LMBJ run on Cl2Mg2S [#166] (remark: doubtful) finished: hole mass (harmonic mean over directions) = 0.833 m_e
GGA-PBEsol run on CaCd2Al2Se6 [P1] finished: electron effective mass = 0.22 m_e
PBEsol+SOC run on CeAgO (cerium silver oxide) [#129] finished: magnetic moment = 0.2 μB/atom
r2SCAN+D3(BJ) run on BrHHfTe [#160] finished: density = 7.732 g/cm³, mean distance to the nearest neighbour = 2.468 Å, lattice constant a = 3.648 Å, lattice constant c = 21.64 Å, mean distance from the Hf site to its 3 nearest neighbours = 2.106 Å
r²SCAN run on As4B4InN [#160] finished: lattice constant a = 3.414 Å, lattice constant c = 42.16 Å, density = 5.521 g/cm³, mean distance to the nearest neighbour = 1.974 Å
GGA-PBEsol run on BaCd2Ge2 (barium cadmium germanide) [#69] finished: lattice constant a = 6.610 Å, lattice constant b = 6.631 Å, lattice constant c = 11.07 Å, density = 6.944 g/cm³, mean distance to the nearest neighbour = 2.832 Å, mean distance from Cd to its 4 nearest neighbours = 2.782 Å
r²SCAN run on Ga3AlN4 (gallium aluminum nitride) [#160] finished: lowest optical phonon at the zone centre (negative if imaginary) = 107.8 cm⁻¹, mean electronic relative permittivity = 5.128, long-wavelength refractive index (mean over directions) = 2.264, birefringence (extraordinary less ordinary index) = -0.005
MS-PBEl run on HgSbO2F [P21/m] finished: hole mass (harmonic mean over directions) = 1.109 m_e